According to HSE, Mn2FeAs (space group F-43m, No. 216) (remark: doubtful) has a mean density of states in a window of roughly ±0.2 eV centred on EF of 0.286 states/eV per atom, a spin polarisation near the Fermi level of 22.74 % and a maximum spin magnetic moment on a single atom of 3.449 μ_B.
According to MACE-MPA-0 (machine-learned potential), VWZn (space group P3m1, No. 156) has a cell volume per atom of 15 Å³/atom.